| formula | space group | system | functional | energy relative to the R3 ordering with 46% unlike pairs [meV/atom] |
|---|---|---|---|---|
| SnSi3O6 | R3 | ordered R3 structure with 50% unlike-atom pairs | r2SCAN+rVV10 | -227.5 |